First-principles data

We ran r²SCAN on Th2TiN4 [#64] and found that its E_f is -1.84 eV/atom.
We ran r2SCAN+rVV10 on barium orthothiophosphate (Ba3P2S8) [#14] and found that its E_f is -1.52 eV/atom.
When LiMnF4 [#109] is calculated with r2SCAN+U, the E_f is -2.94 eV/atom.
When Cu15Au4Ge [#123] is calculated with r²SCAN, the E_f is -0.02 eV/atom.
We ran r²SCAN on Ta2CoRhSn2 [#6] and found that its E_f is -0.37 eV/atom.
When SmFe4Al8 [I4/mmm] is calculated with r²SCAN, the E_f is -0.37 eV/atom.
When MgTi2Ta [#123] is calculated with r²SCAN, the E_f is 0.11 eV/atom.
When Sc5ZrNi6 [#65] is calculated with r²SCAN, the E_f is -0.45 eV/atom.
We ran r²SCAN on Zr2AuAl [#139] and found that its E_f is -0.51 eV/atom.
We ran r2SCAN+rVV10 on Rb2AlBS4 [#70] and found that its E_f is -1.20 eV/atom.
We ran r²SCAN on Ba2NbO3N [#71] and found that its E_f is -2.61 eV/atom.
We ran r²SCAN on La2YNi2 [#127] and found that its E_f is -0.18 eV/atom.
We ran r²SCAN on ordered Ta0.6Nb0.4 [#139] and found that its E_f is 0.00 eV/atom.
When Ti5Mn4Ru [P4/mmm] is calculated with r²SCAN, the E_f is -0.27 eV/atom.
When Y3Mg2Au3Sn [#38] is calculated with r²SCAN, the E_f is -0.82 eV/atom.
When Ti2RuAl [#123] is calculated with r²SCAN, the E_f is -0.55 eV/atom.
We ran r²SCAN on CaCu4Al6 [#187] and found that its E_f is -0.29 eV/atom.
In experiments on CsH (rock-salt, Fm-3m), the formation enthalpy is -54.2 kJ/mol (298 K). We ran r2SCAN+rVV10 on cesium hydride (CsH) [#63] and found that its E_f is -0.28 eV/atom.
When K2Ba3I8 [C2/m] is calculated with r2SCAN+rVV10, the E_f is -1.87 eV/atom.
When YNi2In [#51] is calculated with r²SCAN, the E_f is -0.47 eV/atom.
We ran r2SCAN+rVV10 on KReH2Cl8 [#2] and found that its E_f is -1.05 eV/atom.
When Fe2IrPd [P4/mmm] is calculated with r²SCAN, the E_f is -0.16 eV/atom.
We ran r²SCAN on Tl2Ag2CdF6 [#12] and found that its E_f is -1.75 eV/atom.
We ran r²SCAN on La5Pd2Au2 [#64] and found that its E_f is -0.73 eV/atom.
When Ba2Ni2In3 [#12] is calculated with r²SCAN, the E_f is -0.30 eV/atom.
We ran r²SCAN on CrTi4Se8 [R-3m] and found that its E_f is -1.21 eV/atom.
When TaNb6Ru5 [#65] is calculated with r²SCAN, the E_f is -0.24 eV/atom.
When Ba8Pd3Ag [#166] is calculated with r2SCAN+rVV10, the E_f is -0.34 eV/atom.
We ran r²SCAN on Na3LiNp2S6 [C2/m] and found that its E_f is -1.74 eV/atom.
We ran r2SCAN+rVV10 on C24H22N2O22V2 [#2] and found that its E_f is -0.80 eV/atom.
When MgIn2GeO6 [#146] is calculated with r²SCAN, the E_f is -2.06 eV/atom.
We ran r²SCAN on AcCuPu2N4 [Cmcm] and found that its E_f is -1.23 eV/atom.